First-principles data

* Na4AgI5 (Immm): DFT-HSE06 lowest optical phonon frequency at Γ (imaginary shown as negative) -26.48 1/cm
* ZnTeO4 (P2/c), on the lattice of ZnWO4: DFT-r2SCAN lowest optical phonon frequency at Γ (imaginary shown as negative) 128.7 1/cm